Calculations on MnBi2Te4 (R-3m) with revTPSS yield a net magnetic moment μ of 0.71 μB per atom.
With GGA-PBEsol, we obtain for the (111) surface of Fe3Ge (Pm-3m) (6.2 Å film) a net magnetic moment μ of 1.66 μB per atom.
With r²SCAN, we obtain for CoAg3 (Pm-3m) (remark: not the ground state) a net magnetic moment μ of 0.45 μB per atom.
Calculations on cubic Be2MnCo(110) surface (#225) (film thickness 5.6 Å) with GGA-PBE yield a net magnetic moment μ of 0.89 μB per atom.
With GGA-PBEsol, we obtain for tetragonal CoIr (#123) a net magnetic moment μ of 0.54 μB per atom.
With GGA-PBE, we obtain for the (101) surface of ThCr2Si2-type SrCo2P2 (I4/mmm) (7.1 Å film) a net magnetic moment μ of 0.00 μB per atom.
With r²SCAN, we obtain for the (010) surface of Li2VO3 (Cc) (12.7 Å film) a net magnetic moment μ of 0.17 μB per atom.
With LDA, we obtain for cubic Co4Al3Fe (#229) a net magnetic moment μ of 0.62 μB per atom.
With GGA-PBE, we obtain for tetragonal Fe4Co(110) surface (#87) (film thickness 9.0 Å) a net magnetic moment μ of 2.51 μB per atom.
Calculations on the (11-20) surface of MnFeSe2 (P-3m1) (3.8 Å film) with GGA-PBE yield a net magnetic moment μ of 2.04 μB per atom.
Calculations on rhombohedral W3Mn(0001) surface (#166) (film thickness 3.6 Å) with LDA yield a net magnetic moment μ of 0.11 μB per atom.
Calculations on Sr2RuSnO6 (I4/m) with HSE (remark: not the ground state) yield a net magnetic moment μ of 0.20 μB per atom.